DFT results

- AlNaTe2(110) (I4/mcm): band alignment in G0W0 (on r2SCAN's bands) (remark: edges about 1.7 eV deeper on a face of like energy) electron affinity by G0W0 2.34 eV, margin for making hydrogen at pH 7 by G0W0 1.69 eV, margin for making oxygen at pH 7 by G0W0 -0.28 eV, limiting margin for splitting neutral water by G0W0 at the most stable face -0.28 eV
- Y6TeO12 (R-3), (0001) surface: G0W0@r2SCAN, with the vacuum from r2SCAN electron affinity by G0W0 2.36 eV, ionisation energy by G0W0 at the most stable face 7.85 eV
- rutile tin dioxide(110) (P42/mnm): G0W0@r2SCAN, with the vacuum from r2SCAN electron affinity by G0W0 6.27 eV, ionisation energy by G0W0 at the most stable face 9.59 eV; vs observed: SnO2 (P42/mnm): electron affinity = 4.8 eV, ionisation energy = 8.6 eV
- Ruddlesden-Popper Ba2ZrO4 (I4/mmm), (001) surface: band alignment in G0W0 (on r2SCAN's bands) electron affinity by G0W0 -0.05 eV
- Tl2Te3O7(01-2) (P-1): G0W0@r2SCAN, with the vacuum from r2SCAN (remark: about 0.4 eV less on a face of like energy) electron affinity by G0W0 2.87 eV, ionisation energy by G0W0 at the most stable face 7.24 eV
- cubic perovskite barium zirconate(100): band alignment in G0W0 (on r2SCAN's bands) (remark: from the mean of two faces 1.6 eV apart) electron affinity by G0W0 0.69 eV
- zincblende beryllium telluride(110): G0W0@r2SCAN, with the vacuum from r2SCAN electron affinity by G0W0 3.14 eV, ionisation energy by G0W0 at the most stable face 6.40 eV
- CaGaH5 (P21), (10-1) surface: G0W0@r2SCAN, with the vacuum from r2SCAN electron affinity by G0W0 1.78 eV, ionisation energy by G0W0 at the most stable face 8.56 eV
- zincblende beryllium sulfide(110): G0W0@r2SCAN, with the vacuum from r2SCAN electron affinity by G0W0 2.98 eV, ionisation energy by G0W0 at the most stable face 7.87 eV
- InGeSe(0001) (R-3m): band alignment in G0W0 (on r2SCAN's bands) electron affinity by G0W0 5.03 eV, margin for making hydrogen at pH 7 by G0W0 -1.00 eV, margin for making oxygen at pH 7 by G0W0 0.57 eV, limiting margin for splitting neutral water by G0W0 at the most stable face -1.00 eV
- CdAg2SiO4(001) (I-4): band alignment in G0W0 (on r2SCAN's bands) (remark: the crystal distorts in a learned potential) electron affinity by G0W0 4.78 eV, margin for making hydrogen at pH 7 by G0W0 -0.75 eV, margin for making oxygen at pH 7 by G0W0 1.07 eV, limiting margin for splitting neutral water by G0W0 at the most stable face -0.75 eV
- CdLi2SiSe4(100) (I-4): band alignment in G0W0 (on r2SCAN's bands) (remark: about 1.0 eV more on a face of like energy; a learned potential puts a cut that couldn't be used 0.10 J/m² lower) electron affinity by G0W0 2.96 eV, margin for making oxygen at pH 7 by G0W0 1.82 eV
- Na2MgSiO4 (Pc), (010) surface: G0W0@r2SCAN, with the vacuum from r2SCAN (remark: about 0.4 eV less on a face of like energy) electron affinity by G0W0 0.49 eV, ionisation energy by G0W0 at the most stable face 7.89 eV
- BST50 (BaSrTi2O6) (I4mm), (100) surface plane: G0W0@r2SCAN, with the vacuum from r2SCAN electron affinity by G0W0 3.44 eV, ionisation energy by G0W0 at the most stable face 7.00 eV